DFT results

tetragonal Zr$_2$AuCd in P4mm by AM05 → density of states N(E) averaged over approximately E$_F$ ± 0.2 eV 0.417 states/eV per atom, average band velocity magnitude at E$_F$ 4.598 10⁵ m/s